* complexation of aqueous [VOF3(H2O)2] by HF to form [VOF3(HF)(H2O)] with loss of H2O: r²SCAN-D4/SMD//B3LYP-D4 with no outer waters (remark: not checked against measurements, and ωB97M-V/SMD's mean absolute error on binding constants is 8.1 log units) log10 of the equilibrium constant at 25 °C -3.0
* Si, substitutional I, charge +1, no free-carrier scattering, 1e20 defects/cm³: HSE06 (partly with r²SCAN force constants) + T-matrix and Boltzmann transport (remark: the same calculation in r2SCAN missed its lab check on dopants that give free carriers; rough, as its electronic state depends on the k-points) mean phonon-defect scattering rate (1 THz) 1.0 ns⁻¹, mean phonon-defect scattering rate (1.5 THz) 10 ns⁻¹, mean phonon-defect scattering rate (2 THz) 400 ns⁻¹, mean phonon-defect scattering rate (3 THz) 95 ns⁻¹, mean phonon-defect scattering rate (4 THz) 180 ns⁻¹, mean phonon-defect scattering rate (6 THz) 130 ns⁻¹
* rutile SnO2 (P42/mnm), Sb on Sn's site: r²SCAN with HSE06 band edges + a hydrogenic model with r²SCAN's band mass (remark: the host's gap may be too narrow; this method missed its lab check) transition level above valence band (+1/0) 2.83 eV, transition level below conduction band (+1/0) 0.02 eV; vs observed: SnO2 (P42/mnm): defect level below the conduction band = 35 meV (for Sb, donor); SnO2 (rutile, P42/mnm): defect level below the conduction band = 0.0275 eV (for Sb, donor, donor density 9.4e16 cm-3)
* Cr on W's site beside a vacancy of S in free-standing monolayer 2H-WS2: HSE06 (remark: a hybrid suits the metal reservoir poorly; not checked against measurements) formation energy when neutral (from bcc Cr, bcc W and α-S) 4.29 eV
* β-Si3N4(0001) surface terminated with 6.0 NH2 and 6.0 NH per nm², band of the antisymmetric N-H stretch of weakly hydrogen-bonded NH2 bonded to Si (5 modes per cell) at the reacting site after the step N-H* + MoCl5 → N-MoCl4* + HCl, 1.5 nm² cell: r²SCAN+rVV10 (remark: such values missed their lab check in r2SCAN+rVV10; the product may have lower forms) harmonic wavenumber (intensity-weighted mean) 3601 cm-1, harmonic wavenumber with D in place of H 2651 cm-1
* gaseous AlH2(NCO)⁺, doublet, cation of: dihydrido(isocyanato)aluminium: ωB97X-D3(BJ) zero-point energy 0.667 eV, lowest harmonic wavenumber 59 cm-1, highest harmonic wavenumber 2061 cm-1
* the reaction CH3C(CH)OH* → CH3C(CH)O* + H* on Al/Rh-terminated RhAl(110): rev-vdW-DF2 (remark: this method missed its lab check) activation barrier from the adsorbed reactant 0.43 eV
* otherwise H-covered 4H-SiC(000-1) with bilayer steps, reaction H(g) + NH2* → NH* + H2(g) (abstraction by a radical) at a surface Si atom at a step's edge, a neighbouring Si bears H, 2.62 nm² cell: r²SCAN+rVV10 zero-point correction to the reaction energy (from the separated reactants to the separated products) -0.09 eV
* V_O in a-In-Ga-O (In:Ga = 1:5), 180-atom sample no. 8: r²SCAN + transition-state theory (remark: a learned potential made the glass; not checked against measurements) log10 of the defect's diffusivity in cm²/s (charge +2, at 100 °C) -21.3, log10 of the defect's diffusivity in cm²/s (charge +2, at 200 °C) -17.1, log10 of the defect's diffusivity in cm²/s (charge +2, at 300 °C) -14.4, log10 of the defect's diffusivity in cm²/s (charge +2, at 400 °C) -12.5
* amorphous SiO2 with 4.1 OH per nm², reaction O-[C5H13O2Si]* + Hf(OtBu)4 → O-Hf(OtBu)3* + [C5H13O2Si]OtBu (Hf(OtBu)4 = tetrakis(tert-butoxo)hafnium) at a full inhibitor layer of trimethoxy(propyl)silane (bound by Si(nPr)(OMe)3 + H* → SiC5H13O2* + CH4O; 2.8 per nm²), less one molecule per cell,, 1.45 nm² cell, gas at 10 Pa: transition-state theory on optB88-vdW//r²SCAN+rVV10 (remark: not checked against measurements; an unconfirmed saddle; crowded by its periodic images; one patch of a glass that a learned potential made; the separated products may be too high; the slab has a lower form; with estimated vibrations) log10 of the net rate per site in s⁻¹, ignoring competing reactions (150 °C) -21.5, log10 of the net rate per site in s⁻¹, ignoring competing reactions (250 °C) -19.1, log10 of the net rate per site in s⁻¹, ignoring competing reactions (350 °C) -17.4
* Cu2O (Pn-3m), Cl interstitial: HSE06 (remark: a lower state may be missing; a further charge may be stable; this method missed its lab check) highest stable charge 0.00 e, lowest stable charge -1 e
* bare Mo(110) surface, reaction Mo(PhEt)2 → Mo(PhEt)* + PhEt* (Mo(PhEt)2 = bis(ethylbenzene)molybdenum), 1.12 nm² cell, gas at 10 Pa: transition-state theory on rev-vdW-DF2//r²SCAN+rVV10 (remark: this method missed its lab check on sticking probabilities; a higher saddle may lie on the way; a structure isn't fully relaxed; crowded by its periodic images; the adsorbed molecule has a nearly broken bond; the saddle may be that of another motion; with estimated vibrations) log10 of the net rate per site in s⁻¹, ignoring competing reactions (150 °C) 4.2, log10 of the net rate per site in s⁻¹, ignoring competing reactions (250 °C) 4.1, log10 of the net rate per site in s⁻¹, ignoring competing reactions (350 °C) 4.1, log10 of the net rate per site in s⁻¹, ignoring competing reactions (450 °C) 4.0
* P42/nmc tetragonal HfO2 containing 3.12% gadolinium and 3.12% niobium on the metal sites, stress-free, one quasi-random Hf30GdNbO64 cell: r²SCAN+rVV10 effective coordination number of Gd 7.7, mean bond length of Gd 2.324 Å, effective coordination number of Hf 6.6, mean bond length of Hf 2.137 Å, effective coordination number of Nb 4.2, mean bond length of Nb 1.916 Å
* H adatom on free-standing monolayer InSe: r²SCAN+rVV10 (remark: the same atoms are lower as another defect; not checked against measurements) formation energy when neutral (from H2 gas) 1.70 eV
* the gas-phase reaction Zn(C2H5)Br → ZnHBr + C2H4: transition-state theory on r²SCAN-D4//PBE0-D3(BJ) with Lindemann falloff (remark: the same calculation in ωB97M-V missed its lab check on main-group rates) log10 of the rate constant in s⁻¹ (300 °C, in 100 Pa of N2) -5.6
* interstitial O in amorphous In-Ga oxide (In:Ga = 1:1), at a site where it rests at charge 0 as a peroxide ion, with O bonded to Ga at 2.00 Å, In at 2.16 Å, and O bonded to In at 2.22 Å, In at 2.34 Å, In at 2.53 Å, Fermi level at the conduction band minimum, against ½O2: HSE06 (remark: a learned potential made the glass; not checked against measurements, and a related check on crystals missed; a single hole may be bound too weakly; one site in one model) formation energy (charge -1) 0.60 eV
* the aqueous cleavage of the Si-O bond of SiH-O at a corner of the cage Si4O6, whose other corners bear H (a cluster model of hydrogen silsesquioxane) by H3PO4, 3 further explicit waters, etchant at 1 mol/L, associative path: ωB97M-V/C-PCM//B3LYP-D4 (remark: this method missed its lab check; in ωB97M-V/SMD it lies below a neighboring minimum, so is no barrier from that side) Gibbs energy of the first transition state relative to the separated reactants (Si-O forms, 25 °C) 32.6 kJ/mol
* reaction AlH(Cp)* → AlH* + (Cp)* on Al/Ni-terminated NiAl(110): optB88-vdW//rev-vdW-DF2 (remark: this method puts whole depositions too far uphill) reaction energy (each species adsorbed separately) 0.41 eV
* AuAl (P21/m), Al vacancy, site of multiplicity 2 and symmetry m, lowest such form found, cell with β = 92°: RPBE + dilute-defect thermodynamics (remark: the same calculation in r2SCAN missed its lab check on diffusion in compounds) effective (Arrhenius) formation energy at 300 °C (stoichiometric crystal) 0.67 eV, effective (Arrhenius) formation energy at 300 °C (0.2 at.% excess Al) 1.02 eV, effective (Arrhenius) formation energy at 300 °C (0.2 at.% excess Au) 0.11 eV
* bare amorphous InGaZnO4, surface Zn atom (bonded to 4 O; 1.7 Å below the adsorbate-free surface's top heavy atom) beside reacted ZnMe2 (split into CH3Zn (on O) and CH3 (on In)), coverage 0.86 per nm²: HSE06 ΔSCF on r²SCAN+rVV10 geometries (remark: its lab check passed, but had no case like this; one small patch, and a learned potential made the glass; other products may be lower) core-level Zn 2p3/2 binding-energy shift (relative to the substrate's own line) 0.35 eV
* alpha-Al2O3 (R-3c), Pb on Al's site, charge -1, atom: Al with 6 O at 1.90 to 1.92 Å, 3.0 Å from the defect: r²SCAN ΔSCF (remark: such values missed their lab check, which had only other elements) core-level Al 2p binding-energy shift (relative to the perfect crystal) -0.63 eV, initial-state part of the Al 2p shift (relative to the perfect crystal) -0.60 eV, final-state (screening) part of the Al 2p shift (relative to the perfect crystal) -0.03 eV
* Si–N bond cleavage by HF together with H3O⁺ in the silicon nitride cluster model Si(NHSiH3)2(NH2)-NHSiH3 in aqueous solution, 3 further explicit waters, etchant at 1 mol/L, its parts already together, associative path: LC-ωPBE-D3(BJ)/SMD//B3LYP-D4 (remark: this method missed its lab check) Gibbs energy of the reactant complex relative to the separated reactants (25 °C) -27.1 kJ/mol, Gibbs energy of the first transition state relative to the separated reactants (Si-F forms and 3 H transfers, 25 °C) -4.9 kJ/mol, Gibbs energy of the first intermediate relative to the separated reactants (adduct, 25 °C) -52.6 kJ/mol, Gibbs energy of the second intermediate relative to the separated reactants (adduct, 25 °C) -75.6 kJ/mol, Gibbs energy of the third transition state relative to the separated reactants (Si-N breaks, 25 °C) -41.0 kJ/mol, Gibbs energy of the product complex relative to the separated reactants (25 °C) -103.1 kJ/mol
* interstitial N in a stack of monoclinic HfO2(010) between TiN(001) electrodes with 3.7 more O per nm², 1.7 Å from the electrode's outer plane at interface 1, 9.4×10¹³ per cm²: r²SCAN (remark: one site in one model) number of Bader electrons that the electrode gains from the defect -1.20, length of the N atom's shortest bond, to Ti 1.87 Å, Bader charge of the N atom -1.36 e
* an N dangling bond (backed by three Ga) near the interface of Si3N4 on the polar faces of Al0.25Ga0.75N, 1.0 Å into the Al0.25Ga0.75N from interface 2, the N face, (000-1), of Al0.25Ga0.75N against Si3N4: HSE06 (remark: one site in one model; this method failed its lab check on Si and SiC) vertical level above valence band of Al0.25Ga0.75N (charge 0 to -1) 2.30 eV, relaxation energy after the vertical transition (charge 0 to -1) 0.71 eV, vertical level above valence band of Al0.25Ga0.75N (charge -1 to 0) 0.96 eV, relaxation energy after the vertical transition (charge -1 to 0) 0.63 eV, mass-weighted displacement ΔQ between the charge states (0/-1) 1.9 amu^½ Å